Simulation summary

compound, space group, case, method, remark, result, lab value
AsSe3Tl, P21, -, r2SCAN+rVV10, -, volume 29.0 Å³ per atom, -
Zn2GaO2N, Cmc21, -, HSE, -, computed band gap 2.41 eV, -
As3Ti4, I-43d, (611)-oriented surface, GGA-PBEsol, -, surface energy 1.54 J/m², -
ordered Mg0.75Cd0.25S, P-43m, Sb dopant on a S site, "the study of a defect (r2SCAN, along one configuration coordinate)", -, "width of the defect's emission band at half its height, at 300 K 0.40 eV; defect's Huang-Rhys factor 17.6", -
Ge2RhZr2, C2/m, (20-1)-oriented surface, r²SCAN, -, work function 3.68 eV, -
Ca5Ga6O14, Cmc21, interstitial Ca, "the study of a defect (r2SCAN, against HSE06's band edges)", -, "defect's formation energy in mid-gap, under the growth that favours it 0.16 eV; interstitial's formation energy in mid-gap, from its element -2.64 eV", -
BiO4Sc, P2/c, -, G0W0 from r2SCAN, -, computed band gap by G0W0 2.75 eV, -
Si4Ti5, Pnma, (301)-oriented surface, r²SCAN, -, work function 3.91 eV, -
CaMg2As2, P-3m1, Li on Mg's site, a hydrogen-like model (on r2SCAN's band mass), a hydrogen-like estimate, "defect's deepest level, from the nearer band edge 0.03 eV; dopant acceptor level above the valence-band top 0.03 eV", -
Cu2In5Sc, Cmcm, -, r²SCAN, -, net moment 0.00 μB per atom, -
4H-MnO3Sr, -, -, r²SCAN, -, elongation of the equilibrium shape 1.31; flatness of the equilibrium shape 1; share of the equilibrium shape on its main form of face 38 %; mean surface energy of the equilibrium shape 1.20 J/m²; formation energy of a 5 nm particle -2.519 eV per atom; sphericity of the equilibrium shape 0.94, -
AuO, C2/m, Na interstitial, "the study of a defect (r2SCAN+rVV10, against HSE06's band edges)", -, "defect's formation energy in mid-gap, under the growth that favours it 1.79 eV; interstitial's formation energy in mid-gap, from its element -1.34 eV", -
Pd3P2S8, P-3m1, -, HSE06+D3, -, net moment 0.00 μB per atom, -
CuPt15Se16, Fmmm, -, r²SCAN, -, volume 21.6 Å³ per atom, -
GdGe2O7Sc, C2, -, r²SCAN, -, shear modulus 44 GPa; Young's modulus 118 GPa, -
BaAl4S7, Pmn21, -, r²SCAN, -, energy of formation -1.53 eV per atom, -
orthorhombic Cu2S4SiZn, -, -, r2SCAN+rVV10, -, density 4.09 g/cm³; energy above competing phases -16 meV/atom; cohesive energy 4.06 eV/atom, "density 3.97 g/cm³ (orthorhombic wurtz-stannite, calculated from X-ray cell)"
La3O6Sc, Ia-3, -, HSE, -, net moment 0.00 μB per atom, -
Co2Ge2Y, I4/mmm, spin polarization neglected, r²SCAN, -, volume 15.5 Å³ per atom, -
Sc6Se2S, P21/c, -, r²SCAN, -, density 4.06 g/cm³; energy above competing phases 64 meV/atom; cohesive energy 4.82 eV/atom; states at Fermi level 0.69 per eV per atom, -
AuCa2Zn, Amm2, -, r²SCAN, -, mean energy of a set of vacancies 0.96 eV, -
Ba4I3In, P2/c, (111)-oriented surface, r2SCAN+rVV10, -, surface energy 0.40 J/m², -
Bi4Hf, P4/mcc, -, r2SCAN+rVV10, -, energy of formation -0.01 eV per atom, -
Ba2CaO9Ti3, P4/mmm, -, r2SCAN+rVV10, -, net moment 0.00 μB per atom, -